Simulation summary

formula	symmetry	case	method	remark	top optical phonon [cm⁻¹]
tin selenide SnSe$_{2}$	R-3m	4.5 GPa	vdW-DF-cx	without LO-TO splitting	250